Computed values

| Crystal | Case | Theory | Remark | Result |
|---|---|---|---|---|
| heavily antimony-doped 3C-SiC (F-43m, doping concentration 1.8×10²¹ cm⁻³, 3.7% C-site substitution) | periodic charge-neutral doping, pristine r2SCAN lattice constants, SOC not included | r2SCAN | the same calculation in HSE06 missed its lab check | optical (conductivity) effective mass of electrons 0.383 m_0; unscreened Drude plasma energy 2.54 eV |
| pristine MgO (100) facet | F atom (bonded to 4 Mg of the surface) of reacted F2 (split into 2 × F (on Mg)), surface concentration Γ = 0.71 nm⁻² | PBEsol ΔSCF on r²SCAN+rVV10 geometries | its lab check passed, but had no case like this; other products may be lower | F 1s binding energy (referenced to the vacuum level of the adsorbate-free surface, calibrated to one measured line) 689.80 eV |